Computed values

Si3C2Ge (C2) by PBEsol -> a 10.43 Å, unit cell dimension b 4.723 Å, lattice constant c 6.772 Å, mass density 3.776 g cm⁻³, mean nearest-neighbor separation 1.986 Å, β (conventional cell) 107.5 °
MgCdTe2 (P3m1), As substituting for Te (next to 3 Cd and 1 Mg), 1 in 18 by r²SCAN -> a 4.569 Å, lattice constant c 7.532 Å, average distance from the dopant site to its 4 nearest neighbors 2.606 Å, volume change per atom -1.362 %
In5AlP6 (P1) by PBEsol -> a 4.105 Å, unit cell dimension b 7.103 Å, lattice constant c 10.85 Å
BiSbTe3, nanosheet by PBEsol -> a 4.287 Å, unit cell dimension b 7.441 Å, mean nearest-neighbor separation 3.037 Å, separation of the outermost nuclei along the surface normal 7.428 Å, mean Te–neighbor distance (3 nearest neighbors) 3.057 Å
Li4GeSiS6 (Cm) by PBE -> a 6.837 Å, unit cell dimension b 11.77 Å, lattice constant c 6.113 Å
NaH3SO5 (Cc), N substituting for O (site 5 of 5), 5% N by PBEsol -> a 7.771 Å, unit cell dimension b 7.876 Å, lattice constant c 7.854 Å, average distance from the dopant site to its 2 nearest neighbors 1.047 Å, volume change per atom 0.529 %
SrCdF4 (R-3m) by PBEsol -> a 3.952 Å, lattice constant c 19.22 Å, mass density 5.288 g cm⁻³, mean nearest-neighbor separation 2.363 Å, minimum distance between any two atoms 2.317 Å
CrAsBr (P3m1) by rev-vdW-DF2 -> a 3.635 Å, lattice constant c 5.713 Å, mass density 5.255 g cm⁻³, mean nearest-neighbor separation 2.480 Å, avg. interlayer spacing 5.713 Å
BiSb3Se3Te3, nanosheet by PBEsol -> a 4.147 Å, unit cell dimension b 7.183 Å, separation of the outermost nuclei along the surface normal 7.350 Å
InGaAlAs3 (P3m1), Ga-site Hg, 1-in-4 replacement by r²SCAN -> a 4.123 Å, lattice constant c 10.19 Å, average distance from the dopant site to its 4 nearest neighbors 2.628 Å, volume change per atom 1.612 %
wurtzite aluminum arsenide by PBE -> a 4.045 Å, lattice constant c 6.647 Å
Al2PAs (P3m1) by PBEsol -> a 3.933 Å, lattice constant c 6.463 Å, mass density 3.066 g cm⁻³, mean nearest-neighbor separation 2.395 Å, mean P–neighbor distance (4 nearest neighbors) 2.389 Å
SnPb2CGe2 (P3m1) by PBE -> a 4.232 Å, lattice constant c 10.57 Å
Nb2Mo2SSe7 (P3m1) by PBE+D3(BJ) -> a 3.335 Å, lattice constant c 25.08 Å
hexagonal sodium antimonide (P63/mmc) by r²SCAN -> a 5.327 Å, lattice constant c 9.491 Å [lab value: a = 5.36, c = 9.5 Å (α, hexagonal)]
In2GaAl2As5 (Cm), In-site Zn (site 2 of 2), 1-in-6 replacement by PBEsol -> a 7.083 Å, unit cell dimension b 4.094 Å, lattice constant c 16.97 Å, average distance from the dopant site to its 4 nearest neighbors 2.424 Å, volume change per atom -1.976 %
SbSeI (antimony selenoiodide) (Pnma), Sb-site Mg, doped with 25% magnesium by PBE+D3(BJ) -> a 8.999 Å, unit cell dimension b 3.983 Å, lattice constant c 10.33 Å, average distance from the dopant site to its 5 nearest neighbors 2.761 Å, volume change per atom -0.137 %
wurtzite zinc telluride (P63mc), Te-site Bi, 1-in-18 replacement by PBEsol -> a 4.277 Å, lattice constant c 7.069 Å, average distance from the dopant site to its 4 nearest neighbors 2.640 Å, volume change per atom 0.307 %
Cs2ZnS2O6 (R-3m) by PBEsol -> a 5.410 Å, lattice constant c 21.47 Å, mass density 4.498 g cm⁻³, mean nearest-neighbor separation 1.875 Å, mean Cs–neighbor distance (16 nearest neighbors) 3.389 Å
Ag (silver) (Fm-3m), substitutional Fe, 1-in-27 replacement by PBE -> a 4.133 Å, average distance from the dopant site to its 12 nearest neighbors 2.889 Å, volume change per atom -0.951 %
InGaAsSb (R3m), In-site Mg, 1-in-7 replacement by PBE -> a 4.330 Å, lattice constant c 21.92 Å, average distance from the dopant site to its 4 nearest neighbors 2.706 Å, volume change per atom -1.364 %
GeSi3C6 (Cm), Si-site Ga (site 3 of 3), doped with 8.33% gallium by PBE -> a 16.56 Å, unit cell dimension b 2.727 Å, lattice constant c 4.521 Å, average distance from the dopant site to its 2 nearest neighbors 2.123 Å, volume change per atom 0.367 %
GeSiO4 (Pmn21) by PBEsol -> a 2.795 Å, unit cell dimension b 8.673 Å, lattice constant c 4.312 Å, mass density 5.234 g cm⁻³, mean nearest-neighbor separation 1.821 Å, mean Ge–neighbor distance (6 nearest neighbors) 1.884 Å
Zn2CdSb2P4 (P-42m) by PBE -> a 6.008 Å, lattice constant c 6.236 Å
InGa3As4 (P-43m) by PBEsol -> a 5.767 Å
α-titanium aluminum carbide 312, C-site Si, 1-in-16 replacement by PBE -> a 3.109 Å, lattice constant c 18.72 Å, average distance from the dopant site to its 6 nearest neighbors 2.328 Å, volume change per atom 2.249 %
Bi2Te3 (bismuth telluride) (R-3m) by PBE+D3(BJ) -> a 4.379 Å, lattice constant c 30.18 Å, mass density 7.957 g cm⁻³, mean nearest-neighbor separation 3.100 Å, avg. interlayer spacing 10.06 Å [lab value: a = 4.383, c = 30.487 Å (tellurobismuthite, hexagonal axes), density = 7.5 g/cm³ (solid at its melting point)]
CoNi3Pd4 (R-3m) by PBEsol -> a 5.310 Å, lattice constant c 12.54 Å
MgCdZn2O4 (R3m), O-site N (next to 4 Zn), with 25% nitrogen and +0.75% equibiaxial strain parallel to (0001) in the ordered crystal's frame by PBE -> a 3.364 Å, lattice constant c 33.12 Å, average distance from the dopant site to its 4 nearest neighbors 2.020 Å, volume change per atom 0.181 %
LiMoN2 (Cm), (10-10) biaxial strain ε_∥ = +2%, ordered-cell indexing by PBE -> a 4.989 Å, unit cell dimension b 2.960 Å, lattice constant c 5.707 Å
Mg3S2Se (P3m1), In substituting for Mg (next to 3 S and 1 Se), 1 in 12 by PBEsol -> a 4.091 Å, lattice constant c 10.04 Å, average distance from the dopant site to its 4 nearest neighbors 2.674 Å, volume change per atom 2.364 %
Ru8CuAl7 (I4/mmm), Al-site Zn (site 2 of 3), 1-in-14 replacement by r²SCAN -> a 8.435 Å, lattice constant c 5.939 Å, average distance from the dopant site to its 8 nearest neighbors 2.585 Å, volume change per atom 0.076 %